Calculated properties

## Si(100)-(2×1):F with one F on each dimer atom, etch step (*Si)2(*SiF)Si• + CH3F(g) → (*Si)2(*SiF)SiF + CH3(g) (the dangling bond taking F from CH3F), surface unit cell of 1.18 nm²
HSE06-D3(BJ)//r2SCAN+rVV10 results
remark: not checked against measurements
reactant adsorption energy before reaction (negative means binding): -0.38 eV
ΔE$_{r}$ from isolated reactants to desorbed products: -0.70 eV
reaction energy from the separated reactants to the adsorbed products, before desorption: -0.86 eV
energy change on desorption of the gaseous product: 0.16 eV